Simulation summary

1. Hg₄Mg₃Se₇ [R3m]: PBEsol elastic constant C44 12.79 GPa, Poisson's ratio (Hill average) 0.368, longitudinal speed of sound in a polycrystal 3.348 km/s, transverse speed of sound in a polycrystal 1.530 km/s, elastic Debye temperature 169.7 K